Computed values

With r2SCAN, we obtain for Gd4HfN5 (R-3m) (remark: the magnetic order is undecided) a largest local moment of 6.91 μ_B, a saturation magnetic polarisation Js of 0.00 T, a magnitude of the spin polarization at the Fermi level of 0.00 % and an energy advantage of parallel spin alignment over the best alternative arrangement of -2 meV per magnetic atom.